Calculated properties

t-ZrO2, Mn(i) by r²SCAN (remark: a lower state may be missing) -> no. of unpaired electrons for defect charge -1 2
3C-SiC (space group F-43m), Ta(C) by r²SCAN (remark: the spin is unsure) -> no. of unpaired electrons for defect charge +3 0.0, no. of unpaired electrons for defect charge +2 1, no. of unpaired electrons for defect charge +1 0.0, on-site magnetic moment of Ta in the +2 charge state, integrated over the PAW sphere 0.33 μ_B
ordered Ge0.25Si0.75 (space group P-4m2), As(Ge), ordered phase of the alloy by r²SCAN -> no. of unpaired electrons for defect charge +1 0.0, no. of unpaired electrons for defect charge 0 1, on-site magnetic moment of As in the 0 charge state, integrated over the PAW sphere 0.02 μ_B
beta-Si3N4 (space group P63/m), In on Si's site by r²SCAN -> no. of unpaired electrons for defect charge 0 1, no. of unpaired electrons for defect charge -1 0.0, no. of unpaired electrons for defect charge -3 0.0